| Compound | Space group | System | Theory | Remark | Result |
|---|---|---|---|---|---|
| orthorhombic PtAg2Cu3 | Pmmm | (110) surface plane, 4.4 Å film | r2SCAN+SOC | doubtful | density of states within about 0.2 eV of the Fermi energy 0.313 states/eV per atom |
| tetragonal Nb4CuSi | P4/mcc | platinum dopant on a copper site (PtCu), 1 in 4 | r2SCAN | - | substitution energy E_sub -1.48 eV |
| orthorhombic B2NP | Pmn21 | (100) surface plane, 7.2 Å film | MS0 | - | ionization energy 5.95 eV |
| Ru2Al3 | I4/mmm | Ag substituting for Ru, 1 in 10 | r2SCAN | - | density of states within about 0.4 eV of the Fermi energy 0.227 states/eV per atom |
| CaY4Rh5 | P4/mmm | - | PET-OMat-S (machine-learned potential) | - | mean atomic volume 20.2 A^3/atom |
| orthorhombic RbHg2InTe4 | I222 | - | rev-vdW-DF2 | doubtful: it includes the strain energy of another functional's geometry | formation energy per atom -0.36 eV per atom |
| tetragonal TiIrAl2 | I-4m2 | (100) surface plane, 7.8 Å film | PBEsol | - | calculated E_gap 0.00 eV |
| tetragonal Ta5Ru | P4/mmm | silver dopant on a ruthenium site (AgRu), 1 in 4 | MS1 | - | density of states within about 0.4 eV of the Fermi energy 0.832 states/eV per atom |
| tetragonal MnCo4 | I4/m | - | SevenNet-0 (machine-learned potential) | - | formation energy per atom 0.01 eV per atom |
| trigonal MgLa3Al2 | P-3m1 | strontium dopant on a lanthanum site (SrLa) (next to 4 Al and 4 Mg), 1 in 18 | HSE06 | - | density of states within about 0.4 eV of the Fermi energy 0.557 states/eV per atom |
| monoclinic TiTa2VSi8 | C2 | neutral antisite titanium on the silicon sublattice (Ti_Si) (next to 2 Si, 4 Ta and 2 V), 36-atom cell, from the pure elements | LDA | doubtful: it includes the strain energy of another functional's geometry | defect formation enthalpy ΔH_f -0.09 eV |
| double perovskite La2NiPtO6 | - | (010) surface plane, 8.5 Å film | HSE12s | doubtful | work function φ 5.62 eV |
| rhombohedral SrMgNiGa | R3m | - | r2SCAN | - | density of states within about 0.4 eV of the Fermi energy 0.578 states/eV per atom |
| rhombohedral MnGa4 | R-3m | silicon dopant on a gallium site (SiGa), 1 in 24 | PBEsol | - | density of states within about 0.4 eV of the Fermi energy 0.424 states/eV per atom; total spin magnetic moment of the cell 0.000 μ_B; largest atomic spin magnetic moment 1.127 μ_B |
| hexagonal LaY2In6 | P6/mmm | (10-10) surface plane, 22.1 Å film | PBEsol | - | work function φ 4.09 eV |
| monoclinic ordered MoS1.5Te0.5 | P2/m | - | r2SCAN+D3(BJ)+SOC | - | calculated E_gap 0.68 eV |
| monoclinic Sc3TaNb2C6 | C2/m | (010) surface plane, 9.5 Å film | HSE06 | - | density of states within about 0.2 eV of the Fermi energy 0.104 states/eV per atom |
| rhombohedral MgLa2MnO6 | R-3 | - | HSE06 | - | magnetic moment per atom 0.30 μ_B/atom |
| monoclinic YSc4 | C2/m | neutral antisite scandium on the yttrium sublattice (ScY), 30-atom cell, Y-rich | r2SCAN | - | defect formation enthalpy ΔH_f -0.15 eV |
| orthorhombic Cd4Zn3S7 | Imm2 | arsenic dopant on a sulfur site (AsS) (site 4 of 7), 1 in 14 | PBEsol | - | substitution energy E_sub 2.36 eV |
| tetragonal BaCuGa3 | I4mm | - | r2SCAN | - | calculated E_gap 0.00 eV |
| Bi4S3OTe2 | C222 | - | r2SCAN | - | density 7.651 g/cm³; mean nearest-neighbour (NN) spacing 2.735 Å; unit-cell edge length a 6.293 Å; cell parameter along the b axis 13.07 Å; c-axis length 6.351 Å; mean O–neighbor distance (4 nearest neighbors) 2.466 Å |
| monoclinic Cu2SiSe3 | Cc | (010) surface plane, 17.4 Å film | HSE06 | - | electron affinity χ 4.57 eV |
| orthorhombic BaAg2 | Cmmm | zinc dopant on a silver site (ZnAg), 1 in 16 | HSE06 | doubtful | density of states within about 0.4 eV of the Fermi energy 0.384 states/eV per atom |